Calculated properties

Compound; Symmetry; Method; Bulk modulus K [GPa]
Mg2AuGa3; P3m1; r2SCAN; 69
KCu5V3O13; P-1; r2SCAN+U; 93
Ra3Sr3Sb2N2; P63/mmc; r2SCAN+rVV10; 41
TmTl7; Fm-3m; r2SCAN; 43